Compound, System, Theory, Remark, Result
t-phase Hf0.5Zr0.5O2 (P42/nmc) with 12.5% Bi (cation-site basis) and 3.12% compensating O vacancies (O-site basis), "zero stress, one Hf14Zr14Bi4O62 special quasirandom structure (SQS)", r2SCAN+rVV10, "the tetragonal cell is distorted, and is tetragonal only on average", "mean Bi charge state from Bader partitioning, positive for electron loss 1.97 e; mean Hf charge state from Bader partitioning, positive for electron loss 2.73 e; mean Zr charge state from Bader partitioning, positive for electron loss 2.69 e; mean O charge state from Bader partitioning, positive for electron loss -1.35 e"
t-phase ZrO2 (P42/nmc) with 12.5% Bi (cation-site basis) and 3.12% compensating O vacancies (O-site basis), "zero stress, one Zr28Bi4O62 special quasirandom structure (SQS)", r2SCAN+rVV10, -, "mean Bi charge state from Bader partitioning, positive for electron loss 1.98 e; mean Zr charge state from Bader partitioning, positive for electron loss 2.69 e; mean O charge state from Bader partitioning, positive for electron loss -1.34 e"